First-principles data

TaNb2Mn3 (space group P4/mmm), (110) surface, 6.4 Å film / DFT (PBEsol) / surface energy 3.00 J/m²